Computed values

We ran HSE06 hybrid DFT on γ-MoC (P-6m2) and found that its bulk modulus in HSE06 is 392 GPa, its shear modulus in HSE06 is 276 GPa and its Young's modulus in HSE06 is 670 GPa.

When Ca4N2ClF (R-3m) is calculated with HSE06 hybrid DFT, the calculated band gap is 3.32 eV.

When CoSeS (P2_13) is calculated with r2SCAN meta-GGA, the volume is 15.5 Å³ per atom.

When Y2NiGe (P2_1/m) is calculated with r2SCAN meta-GGA, the magnetic moment is 0.00 μB per atom.

As measured, BaFe2O4 (Cmc21) has an ordered moment of 4.58 μB (for Fe). We ran r2SCAN+U on BaFe2O4 (Cmc21) and found that its largest atomic moment is 3.67 μB, its magnetisation is 0.00 T and its lead of parallel spins over the best other order is -313 meV per magnetic atom.

We ran r2SCAN meta-GGA on a zinc-blende MgS(110) slab and found that its ionization energy is 6.59 eV.

We ran r2SCAN+U on Ti6VO12 (P1) and found that its volume is 10.2 Å³ per atom.

When BiScO3 (C2/c) is calculated with r2SCAN+rVV10, the shear modulus is 64 GPa and the Young's modulus is 160 GPa.